Calculated properties

La3Al5O12 garnet by HSE => theoretical band gap 5.24 eV
rubidium tin oxide (Rb4SnO4) (No. 2), (110) facet by r²SCAN => surface energy 0.34 J/m²